- SiH3Cl/Si-terminated CoSi2(111) with an Co precoverage of 5.4 nm⁻², slab cell with a surface area of 1.12 nm²: r2SCAN+rVV10//rev-vdW-DF2 (remark: the same calculation in rev-vdW-DF2 missed its lab check on clean surfaces; may include the slab's own magnetism; an adsorbed state may be short-lived; it may split as it lands; it binds differently on the clean surface) change in adsorption energy relative to the clean surface (positive = weaker binding) -2.12 eV
- HfSiO4 (space group I41/amd), V(Si)-P(Si), charge 0, C1 symmetry, local vibrational mode: the 2nd highest of 2: r²SCAN (remark: may lie within the host's longitudinal optical band) fraction of the mode's kinetic energy on one O atom 1.32 Å from the defect O atom 0.03, angle between the c axis and the displacement of the defect P atom 8 deg
- the aqueous oxidation of the Si-Si bond of SiH(SiH3)F-SiH3 (a cluster model of silicon) by H2O2 with HF, 3 further explicit waters, etchant at 1 mol/L, its parts already together, multistep oxidation: ωB97M-V/C-PCM//B3LYP-D4 (remark: this method missed its lab check; the change with temperature is unreliable) lg(k/s⁻¹) per bond from Eyring theory at 80 °C and c(preassociated etchant) = 1 mol/L -2.1
- α-GaN, Fe(Ga)-Ca(Ga), charge -1, spin 5/2, about Cs symmetry, nucleus: Ca with 4 N at 2.22 to 2.24 Å, part of the defect, 3.17 Å from the atom with the most spin: PBEsol on HSE06 geometries (remark: the isotropic part lacks core polarization) isotropic hyperfine coupling constant a_iso of ⁴³Ca -0.96 MHz, anisotropic ⁴³Ca hyperfine constant b (A∥ = a + 2b) -0.22 MHz
- Mo(C6H6)2 on clean RuO2(110), molecular adsorption, coverage 0.85 nm⁻²: r2SCAN+rVV10 (remark: this method missed its lab check; partly dissociated, with a bond stretched by over 18%; the slab's magnetism is unchecked; the slab's magnetism is probably much exaggerated; at best metastable, as a reacted form is lower in r2SCAN+rVV10) E_slab+ads − E_slab − E_ads,free -2.65 eV
- amorphous mixed oxide of indium, gallium and zinc in the atomic proportions 1:3:2, O atom (bonded to 2 In and 1 Ga; 3.66 Å from the defect) at interstitial H (charge -1; as a hydroxyl; nearest metals Ga at 2.4 Å, Zn at 2.4 Å, In at 2.7 Å, Ga at 3.0 Å and Ga at 3.0 Å): HSE06 on r2SCAN geometries (remark: such values missed their lab check; a learned potential made the glass; metals trap two of the electrons, and in HSE06 such forms are almost never as stable as charge +1) C_Q(¹⁷O) 6.48 MHz
- wurtzite AlN (space group P63mc), Si(Al)-Be(Al), charge +1, spin 1/2, about Cs symmetry, nucleus: N with 3 Al at 1.89 Å, with the most spin: DD-PBE0 on HSE06 geometries isotropic hyperfine parameter A_iso of ¹⁴N 21.3 MHz, axial part b of the ¹⁴N hyperfine interaction (A∥ = a_iso + 2b) 35.3 MHz, e²Qq/h (¹⁴N) 5.79 MHz, Voronoi spin population of the atom 0.767 electrons
- transfer of one hydrogen atom from SiH4* to the surface, leaving SiH3*, on Mo(110) initially covered with 2.3 Cp rings/nm², slab cell with a surface area of 1.75 nm²: rev-vdW-DF2 stretched Si-H bond length in the TS geometry (bond breaking) 1.92 Å, ν‡ (magnitude of the imaginary frequency, fixed slab) 285 cm-1, Q_ads^TS (Bader, net) -0.77 e, ZPE correction to the forward barrier -0.03 eV